Within PBEsol+D3(BJ), K2SiH6 (space group P-3m1) (remark: doubtful: it includes the strain energy of another functional's geometry) is found to have an E_f of -0.2 eV atom⁻¹.

MoCsO3 (space group P2_1/m) was studied in r2SCAN+rVV10 (remark: doubtful: it includes the strain energy of another functional's geometry), where its E_f equals -2.2 eV atom⁻¹.